DFT results

According to DFT-r2SCAN, Co3Ga2Ge2 [Immm] has a reflectivity (450 nm) of 41 %, a reflectivity (550 nm) of 45 %, a reflectivity (633 nm) of 47 % and a reflectivity (650 nm) of 48 %.
According to r²SCAN+rVV10, CuZn(OH)3Cl [P21/m] has a modulus of elasticity in shear of 23.5 GPa, an elastic modulus (E) of 60.2 GPa, a negative ratio of transverse to axial strain of 0.28, a theoretical density of 3.65 g cm⁻³, a modulus of hydrostatic compression of 42.5 GPa and a universal elastic anisotropy index of 1.0.
According to DFT-r2SCAN, Ca2LaIn3 [Cmmm] has a ρλ along the worst axis of 26.7 ×10⁻¹⁶ Ω m².
At the r²SCAN+rVV10 level, C18H12Br2O2 [P21] shows a number of electrons in occupied 4p states per Br atom of 5.0 and a barycentre of the filled part of the Br 4p band referenced to the valence band edge Ev of -3.20 eV.
At the r²SCAN+rVV10 shifted to the HSE06 gap level, KGdSe2 [R-3m] shows a direct-transition absorption onset at α = 1 × 10⁴ cm⁻¹ of 3.28 eV, a calculated absorption threshold measured from the band-gap energy of 0.53 eV, a direct-transition absorption onset at α = 10 × 10⁴ cm⁻¹ of 3.45 eV, a coefficient of direct absorption for 589 nm light of 0.00 per μm and an ideal solar conversion efficiency of a 0.5 micron thick PV cell without phonon-assisted absorption of 2.0 %.
According to DFT-r2SCAN, Y4GePSe2 [P2/m] has a Vzz at the Ge nucleus of 0.61 ×10²¹ V/m², a Ge-site field-gradient asymmetry parameter of 0.55, an unsigned quadrupole coupling constant (QCC) of Ge of 2.90 MHz, a position of the highest-frequency peak in the germanium NQR spectrum of 0.472 MHz, a Vzz at the P nucleus of 0.65 ×10²¹ V/m² and a P-site field-gradient asymmetry parameter of 0.75.
At the r²SCAN+rVV10 level, CaLaPS [R3m] shows a m*_DOS (electrons) of 1.0 m_0, an effective density of states at the conduction band edge at 300 K of 2.5e+19 cm^-3, an energy separation between the two lowest conduction bands of 2.07 eV, a mh* of 1.1 m_0, a hole DOS effective mass of 1.6 m_0 and an effective density of states in the valence band at 300 K of 5e+19 cm^-3.
At the r²SCAN+U+rVV10 level, NiTeO4 [Imma] shows a ΔEf of -1.1 eV/atom.
At the r²SCAN+U level, CuCrV4O12 [C2] shows a m*_DOS (electrons) of 6.7 m_0, an effective density of states at the conduction band edge at 300 K of 4.3e+20 cm^-3, an energy difference from the first conduction band to the next with the same spin of 0.01 eV, an energy distance to the bottom of the conduction band of opposite spin of 0.06 eV, a mh* of 20 m_0 and a hole DOS effective mass of 10 m_0.
According to DFT-r2SCAN, Ba2CaPt7Al2 [R-3m] has a Drude plasma frequency of 2.82 eV, a Fermi velocity vF (rms) of 4.19 ×10⁵ m/s, a product of electrical resistivity ρ and carrier mean free path λ of 28.0 ×10⁻¹⁶ Ω m², a lowest plasma frequency ωp of 2.60 eV, a highest plasma frequency ωp in any direction of 3.20 eV and a resistivity scaling figure of merit ρλ for the best axis of 21.8 ×10⁻¹⁶ Ω m².
According to DFT-r2SCAN, NaInBr4 [P212121] has a r2SCAN Eg w/o SOC of 3.26 eV.
According to DFT-HSE06, NaPt3O4 [Pm-3n] has a calculated band-gap energy (incl. SOC) of 0.00 eV.
According to DFT-r2SCAN, Mn2VGe [Fm-3m] has a 400–700 nm absorption cross section per volume of a sphere in water in the small-particle limit of 10 μm²/μm³ and a 700–1350 nm absorption cross section per volume of a sphere in water in the small-particle limit of 2.7 μm²/μm³.
According to r²SCAN+rVV10, Ba2AgZrS5 [Cmc2_1] has an average Bader charge of Ag of 0.43 e, an average Bader charge of Ba of 1.47 e, an average Bader charge of Zr of 2.21 e and an average Bader charge of S of -1.12 e.
At the DFT-HSE06 level, Pu2O2(CN2) [P-3m1] shows a calculated lowest direct bandgap of 2.97 eV.
At the DFT-r2SCAN level, Zr5CoPt2 [Pbam] shows a Re εr at 633 nm wavelength of -1.5 and an absorptive part ε2 of the complex permittivity for 633 nm light of 20.